Within HSE06, interstitial Rh (Rh$_{\mathrm{i}}$) in hexagonal gallium(III) nitride (charge +2, spin 1/2, about Cs symmetry, nucleus: Ga with 4 N at 1.82 to 2.11 Å and 1 Rh at 2.30 Å, 2.3 Å from the atom with the most spin, mean of 2 alike) (remark: the isotropic part lacks core polarization) is found to have a smallest-magnitude principal value of the ⁶⁹Ga hyperfine tensor of -39.1 MHz, an intermediate-magnitude principal value of the ⁶⁹Ga hyperfine tensor of -45.3 MHz and a gallium-69 hyperfine parameter along the principal axis of strongest coupling of -48.8 MHz.
Interstitial Li neighboring a Zn substitutional on Ga (Li$_{\mathrm{i}}$–Zn$_{\mathrm{Ga}}$) in β-gallium(III) oxide (charge +2, spin 1, on the Ga site with 4 O at a mean 1.84 Å, about Cs symmetry, nucleus: Ga with 4 O at 1.82 to 1.89 Å, 1.89 Å from the atom with the most spin, mean of 2 alike) was studied in HSE06 (remark: the isotropic part lacks core polarization), where its smallest-magnitude principal value of the ⁶⁹Ga hyperfine tensor equals -37.0 MHz, its intermediate-magnitude principal value of the ⁶⁹Ga hyperfine tensor equals -38.1 MHz and its gallium-69 hyperfine parameter along the principal axis of strongest coupling equals -39.1 MHz.